First-principles data

Cs$_3$Ge$_2$BO$_7$ [C2/c]; DFT (r2SCAN); absolute value of the nuclear quadrupole coupling constant of boron: 0.122 MHz; highest nuclear quadrupole resonance frequency of boron: 0.066 MHz
Rb$_2$IrNb$_3$O$_{12}$ [R-3m]; DFT (r2SCAN); absolute value of the nuclear quadrupole coupling constant of niobium: 70.8 MHz; highest nuclear quadrupole resonance frequency of niobium: 11.8 MHz
La$_2$RuIr$_3$As$_4$ [P-4m2]; DFT (r2SCAN); absolute value of the nuclear quadrupole coupling constant of ruthenium: 62.6 MHz; highest nuclear quadrupole resonance frequency of ruthenium: 18.8 MHz
Ca$_2$Pd$_3$Sb$_2$ [C2/m]; DFT (r2SCAN); absolute value of the nuclear quadrupole coupling constant of antimony: 189 MHz; highest nuclear quadrupole resonance frequency of antimony: 51.1 MHz